First-principles data

1. OH-terminated amorphous SiO2 (4.1 OH nm⁻²), FC6H4NH2 adsorbed, at a gas pressure of 10 Pa, in a 1.45 nm² simulation cell: transition-state theory on HSE06-D3(BJ)//r2SCAN+rVV10 (remark: not checked against measurements; one patch of a glass that a learned potential made; the slab has a lower form) log10 of the equilibrium fractional coverage by the intact molecule at 250 °C, ignoring reactions -3.2